DFT results

SevenNet-0 (machine-learned potential) gives HfV3Si4Ge4 [C222] a bulk elastic modulus of 149 GPa.

PET-OMat-S (machine-learned potential) gives AlIn5Ga2N6As2 [Imm2] a bulk elastic modulus of 99 GPa.

SevenNet-l3i5 (machine-learned potential) predicts that the Y-Ir-Al compound YIrAl [Imma] has a bulk elastic modulus of 130 GPa.

MACE-MPA-0 (machine-learned potential) gives the Ba-Sr-Al-Ga compound BaSrAl7Ga [Cm] a bulk elastic modulus of 54 GPa.

GGA-PBEsol predicts that magnesium cadmium mercury sulfide (MgCd2Hg3S6) [Cm] has a bulk elastic modulus of 60 GPa.

MACE-MPA-0 (machine-learned potential) predicts that LaYH6O6 [P-6] has a bulk elastic modulus of 68 GPa.

PET-OMat-S (machine-learned potential) gives Ga4Sb3P [P-43m] a bulk elastic modulus of 50 GPa.

SevenNet-0 (machine-learned potential) gives SrPbHf2Si6O18 [P312] a bulk elastic modulus of 99 GPa.

PET-OMat-S (machine-learned potential) predicts that NaAgP4Bi2Se12 [P1] has a bulk elastic modulus of 16 GPa.

PET-OMat-S (machine-learned potential) predicts that Ta2RuCo [P4/mmm] (remark: not the ground state) has a bulk elastic modulus of 224 GPa.

MACE-MPA-0 (machine-learned potential) gives lutetium tantalum niobium oxide (Lu2TaNbO8) [P2] a bulk elastic modulus of 121 GPa.

SevenNet-0 (machine-learned potential) predicts that LiAgS [I4/mmm] has a bulk elastic modulus of 31 GPa.

MACE-MPA-0 (machine-learned potential) predicts that SnGeSi2O8 [P-1] has a bulk elastic modulus of 233 GPa.

PET-OMat-S (machine-learned potential) predicts that indium aluminum phosphide (In5AlP6) [Pmm2] has a bulk elastic modulus of 62 GPa.

MACE-MPA-0+D3(BJ) (machine-learned potential) gives Al4In4Te2Se3S3 [P3m1] a bulk elastic modulus of 30 GPa.

PET-MAD-S 1.6 (machine-learned potential) predicts that In4AsP3 [P-43m] has a bulk elastic modulus of 62 GPa.

DFT-LDA gives Zn2PBr [R3m] a bulk elastic modulus of 43 GPa.

PET-OMAD-S (machine-learned potential) predicts that W2Ti2C3Si [P-3m1] has a bulk elastic modulus of 241 GPa.

PET-OMat-S (machine-learned potential) gives HfWN2 [P-6m2] a bulk elastic modulus of 306 GPa.

PBE+D3(BJ) gives Pt2SSe2Te [Pm] a bulk elastic modulus of 66 GPa.

GGA-PBE gives Ag4Br3Cl [Pm-3m] a bulk elastic modulus of 40 GPa.

MACE-MPA-0 (machine-learned potential) gives SnPbGeSiO8 [Pmmm] a bulk elastic modulus of 180 GPa.

PET-OMat-S (machine-learned potential) gives the Co-Ni-Ag-Cu compound Co3NiAg4Cu8 [P3m1] a bulk elastic modulus of 132 GPa.

PET-MAD-S 1.6 (machine-learned potential) gives beryllium lanthanum arsenide (Be3La2As4) [P-6m2] a bulk elastic modulus of 63 GPa.

vdW-DF-cx gives titanium tin fluoride (TiSnF8) [Cmmm] a bulk elastic modulus of 50 GPa.

GGA-PBEsol predicts that the Pt-Cu-Al compound PtCuAl4 [R-3m] has a bulk elastic modulus of 119 GPa.

MACE-MPA-0 (machine-learned potential) predicts that Fe5Co2 [Fmmm] has a bulk elastic modulus of 209 GPa.

SevenNet-l3i5 (machine-learned potential) predicts that aluminum niobium nitride (Al3Nb3N8) [Pm] has a bulk elastic modulus of 117 GPa.

GGA-PBE gives WSiC2 [P63mc] a bulk elastic modulus of 221 GPa.

GGA-PBE predicts that scandium bismuth aluminum oxide (ScBi2AlO6) [R3] has a bulk elastic modulus of 113 GPa.

GGA-PBE gives SnGeO4 [Cmmm] a bulk elastic modulus of 188 GPa.

PET-OMat-S+D3(BJ) (machine-learned potential) predicts that InGaAl4P6 [P3m1] has a bulk elastic modulus of 82 GPa.